Q: What does optPBE-vdW give for a slab model of the (001) surface of Sr1 Zn1 (≈12 Å thick, Zn → Si substitution at the outermost Zn sites) (remark: doubtful: the cells may differ in a second way, such as a distortion that only some of them made, so their differences needn't come from the stated change)?
A: The average DOS within approximately ±0.2 eV of the Fermi level is 0.823 states/eV per atom.

Task: estimate the HSE12 result for the (10-10) Ca1 Pd2 Sn1 surface (space group P6_3/mmc) (t_film = 3.9 Å) (remark: doubtful: it includes the strain energy of another functional's geometry).
Answer: surface energy per unit area 1.20 J m-2

Q: What does HSE06 give for the (100) surface of La2Mn2O3Se2 (space group I4/mmm) (8.1 Å film) (remark: not the ground state)?
A: The net magnetization is 1.00 Bohr magnetons per atom.

Task: estimate the MS0 result for Pd substituting for Al in Pt3Al (space group Pm-3m) (6.25% Pd).
Answer: average DOS within approximately ±0.4 eV of the Fermi level 0.609 states/eV per atom

Q: What does PBEsol give for the (10-10) Ga5 Rh1 Zr3 surface (space group P-62m) (t_film = 22.9 Å)?
A: The average DOS within approximately ±0.2 eV of the Fermi level is 0.365 states/eV per atom.

Task: estimate the MACE-MPA-0 (machine-learned potential) result for the (100) surface of PtZn3 (space group Pmmn) (8.7 Å film).
Answer: surface energy per unit area 0.85 J m-2

Measurements on Al0.40Ga0.60As (alloy, F-43m) find a band gap of 1.92 eV (film, 296 K, band-edge photoluminescence peak energy, composition by AES).
Task: estimate the PBEsol result for the (100) surface of Ga3Al2As5 (space group I-4m2) (8.0 Å film).
Answer: theoretical Eg (direct) 1.342 eV

Task: estimate the HSE06 result for the (110) surface of SrGeF6 (space group Fm-3m) (11.9 Å film).
Answer: theoretical Eg (direct) 7.058 eV

Q: What does r²SCAN+rVV10 give for the (10-10) Ga3 Rh1 Y2 surface (space group P6_3/mmc) (t_film = 9.4 Å)?
A: The electron work function is 3.14 eV.

Task: estimate the HSE06 result for the (100) Ge5 Si1 surface (space group C2/m) (H-capped slab of thickness 11.9 Å).
Answer: nucleus-to-nucleus film thickness excluding hydrogen atoms 9.980 Å and shortest distance between non-H atoms 2.394 Å

Task: estimate the vdW-DF3-opt1 result for substitutional Te on the S site (next to 6 Pb) in Pb3 S2 Se3 Sn2 (space group R3m) (1/8 substitution) (remark: doubtful: it includes the strain energy of another functional's geometry).
Answer: substitution energy E_sub 0.88 eV

Q: What does r²SCAN+SOC give for the (010) surface of La2PtGa (space group P21/m) (10.8 Å film)?
A: The average DOS within approximately ±0.2 eV of the Fermi level is 0.858 states/eV per atom.

Q: What does PBEsol give for Ge3 N1 Zr5 (space group P6_3/mcm)?
A: The average DOS within approximately ±0.4 eV of the Fermi level is 0.458 states/eV per atom.

Task: estimate the PBEsol result for a neutral W vacancy (site 3 of 3) in W3MoRu12 (space group Pmm2) (32-atom cell).
Answer: average DOS within approximately ±0.4 eV of the Fermi level 0.990 states/eV per atom

Q: What does HSE06 give for the (100) surface of BaIr2In5 (space group Immm) (4.3 Å film)?
A: The average DOS within approximately ±0.2 eV of the Fermi level is 0.369 states/eV per atom.

Task: estimate the PBEsol result for Sc3Hf2N4 (space group C2/m) (remark: without LO-TO splitting).
Answer: highest phonon wavenumber at q = 0 (without LO–TO splitting) 581 1/cm